DFT results

Formula & Space group & Functional & Result \\
\hline
MgLa$_{3}$ & P4/mmm & r²SCAN & average net Bader charge per La atom 0.19 e; average net Bader charge per Mg atom -0.57 e \\
Ti5NbNi4 & P4/mmm & r²SCAN & average net Bader charge per Ti atom 1.21 e; average net Bader charge per Nb atom -0.65 e; average net Bader charge per Ni atom -1.35 e \\
BiHo$_{3}$Na$_{4}$O$_{8}$ & R-3m & r²SCAN & average net Bader charge per Na atom 0.87 e; average net Bader charge per Ho atom 2.11 e; average net Bader charge per Bi atom 1.77 e; average net Bader charge per O atom -1.45 e \\
KNdPdO3 & C2/m & r²SCAN & average net Bader charge per K atom 0.82 e; average net Bader charge per Nd atom 2.16 e; average net Bader charge per Pd atom 0.75 e; average net Bader charge per O atom -1.24 e \\
SnY$_{5}$Se$_{4}$ & I4/m & r2SCAN+rVV10 & average net Bader charge per Y atom 1.70 e; average net Bader charge per Sn atom -2.05 e; average net Bader charge per Se atom -1.61 e \\
MoFeB2 & Amm2 & r²SCAN & average net Bader charge per Mo atom 0.82 e; average net Bader charge per Fe atom 0.53 e; average net Bader charge per B atom -0.67 e \\
Ba8FeNb6O24 & C2/m & r2SCAN+U & average net Bader charge per Ba atom 1.60 e; average net Bader charge per Fe atom 1.52 e; average net Bader charge per Nb atom 2.79 e; average net Bader charge per O atom -1.30 e \\
Mn(CO3)2 & P21/c & r2SCAN+U & average net Bader charge per Mn atom 2.10 e; average net Bader charge per C atom 2.41 e; average net Bader charge per O atom -1.15 e \\
BaY2Mg3 & P4/mmm & r²SCAN & average net Bader charge per Ba atom 0.84 e; average net Bader charge per Y atom 0.96 e; average net Bader charge per Mg atom -0.92 e \\
V$_{5}$Ge$_{3}$B & P6$_{3}$/mcm & r²SCAN & average net Bader charge per V atom 0.94 e; average net Bader charge per Ge atom -1.15 e; average net Bader charge per B atom -1.26 e \\
Y6InAl2 & Immm & r²SCAN & average net Bader charge per Y atom 1.11 e; average net Bader charge per In atom -2.45 e; average net Bader charge per Al atom -2.09 e \\
Np$_{2}$BrF$_{6}$ & C2/m & r2SCAN+U & average net Bader charge per Np atom 2.59 e; average net Bader charge per Br atom -0.56 e; average net Bader charge per F atom -0.77 e \\
24R-SiC & R3m & r²SCAN & average net Bader charge per Si atom 2.88 e; average net Bader charge per C atom -2.88 e \\
AgCs$_{2}$AsI$_{6}$ & Fm-3m & r2SCAN+rVV10 & average net Bader charge per Cs atom 0.84 e; average net Bader charge per Ag atom 0.40 e; average net Bader charge per As atom 0.60 e; average net Bader charge per I atom -0.45 e \\
MnWB & Pmma & r²SCAN & average net Bader charge per W atom 0.72 e; average net Bader charge per Mn atom 0.29 e; average net Bader charge per B atom -1.01 e \\
RhTe$_{5}$ & Cmmm & r2SCAN+rVV10 & average net Bader charge per Rh atom -0.13 e; average net Bader charge per Te atom 0.03 e \\
AgLaPb$_{2}$S$_{4}$ & Cmcm & r2SCAN+rVV10 & average net Bader charge per Ag atom 0.34 e; average net Bader charge per Pb atom 1.06 e; average net Bader charge per La atom 1.93 e; average net Bader charge per S atom -1.10 e \\
Cr$_{2}$Tl$_{2}$TeSe$_{6}$ & C2/m & r2SCAN+rVV10 & average net Bader charge per Tl atom 0.57 e; average net Bader charge per Cr atom 1.26 e; average net Bader charge per Te atom 0.93 e; average net Bader charge per Se atom -0.77 e \\
NiV$_{4}$GeC$_{2}$ & P-6m2 & r²SCAN & average net Bader charge per V atom 1.27 e; average net Bader charge per Ni atom -0.78 e; average net Bader charge per Ge atom -0.77 e; average net Bader charge per C atom -1.76 e \\
Cr$_{4}$N & I4$_{1}$md & r²SCAN & average net Bader charge per Cr atom 0.42 e; average net Bader charge per N atom -1.70 e \\
ZnRh$_{4}$Ti$_{5}$ & P4/mmm & r²SCAN & average net Bader charge per Ti atom 1.39 e; average net Bader charge per Rh atom -1.50 e; average net Bader charge per Zn atom -0.97 e \\
Hg$_{2}$CeKBr$_{8}$ & P-1 & r2SCAN+rVV10 & average net Bader charge per K atom 0.86 e; average net Bader charge per Ce atom 1.97 e; average net Bader charge per Hg atom 0.72 e; average net Bader charge per Br atom -0.53 e \\
HgK$_{2}$Rb$_{2}$P$_{2}$ & R-3m & r2SCAN+rVV10 & average net Bader charge per Rb atom 0.73 e; average net Bader charge per K atom 0.76 e; average net Bader charge per Hg atom -0.36 e; average net Bader charge per P atom -1.31 e \\
Ni$_{5}$CuBr$_{12}$ & C2/m & r2SCAN+U+rVV10 & average net Bader charge per Cu atom 0.84 e; average net Bader charge per Ni atom 1.01 e; average net Bader charge per Br atom -0.49 e \\
BiAlPd$_{2}$Hf$_{2}$ & I-42d & r²SCAN & average net Bader charge per Hf atom 1.67 e; average net Bader charge per Pd atom -2.10 e; average net Bader charge per Al atom 1.28 e; average net Bader charge per Bi atom -0.43 e \\
DyTbK$_{2}$Se$_{4}$ & P2/m & r2SCAN+rVV10 & average net Bader charge per K atom 0.80 e; average net Bader charge per Tb atom 1.89 e; average net Bader charge per Dy atom 1.90 e; average net Bader charge per Se atom -1.35 e \\
IrRu$_{2}$Nb$_{3}$ & Cmmm & r²SCAN & average net Bader charge per Nb atom 1.17 e; average net Bader charge per Ru atom -1.05 e; average net Bader charge per Ir atom -1.41 e \\
C7H5ClN4O & P21/c & r2SCAN+rVV10 & average net Bader charge per C atom 0.21 e; average net Bader charge per H atom 0.09 e; average net Bader charge per O atom -0.55 e; average net Bader charge per N atom -0.33 e; average net Bader charge per Cl atom -0.06 e \\
Pt$_{13}$Y$_{9}$ & C2/m & r²SCAN & average net Bader charge per Y atom 1.78 e; average net Bader charge per Pt atom -1.23 e \\
francisite-type BiCu$_{3}$O$_{8}$Se$_{2}$I & - & r2SCAN+U+rVV10 & average net Bader charge per Bi atom 2.08 e; average net Bader charge per Cu atom 1.19 e; average net Bader charge per Se atom 2.07 e; average net Bader charge per I atom -0.59 e; average net Bader charge per O atom -1.15 e \\
Al$_{7}$Zr$_{6}$ & R-3m & r²SCAN & average net Bader charge per Zr atom 0.74 e; average net Bader charge per Al atom -0.63 e \\
Al$_{2}$AuCu$_{2}$PtSc$_{2}$ & P-4m2 & r²SCAN & average net Bader charge per Sc atom 1.60 e; average net Bader charge per Pt atom -2.52 e; average net Bader charge per Cu atom -0.64 e; average net Bader charge per Au atom -2.10 e; average net Bader charge per Al atom 1.36 e \\